Calculated properties

- diamond cubic Si, carbon–zinc defect pair (CSi–ZnSi), charge 0, spin 1, about C3v symmetry, nucleus: Si with 4 Si at 2.35 to 2.37 Å, 2.35 Å from the atom with the most spin, mean of 6 alike: DD-PBE0 on HSE06 geometries (remark: the isotropic part lacks core polarization) isotropic ²⁹Si hyperfine coupling a -3.73 MHz, axial ²⁹Si hyperfine coupling b (A∥ = a + 2b) -2.41 MHz